First-principles data

Compound & Case & Functional & Remark & Result \\
\hline
AlN & Al-site Mn (MnAl), charge -1, spin 5/2, about C3v symmetry, nucleus: Mn with 4 N at 2.06 to 2.08 Å, part of the defect and with the most spin & PBEsol on HSE06 geometries & not checked against measurements & manganese-55 quadrupolar coupling constant 5.40 MHz \\
GaN & vacancy-Mn pair (VN–MnGa), charge 0, spin 5/2, about Cs symmetry, nucleus: Mn with 3 N at 2.06 Å, part of the defect and with the most spin & HSE & not checked against measurements & manganese-55 quadrupolar coupling constant 56.6 MHz; η 0.04 \\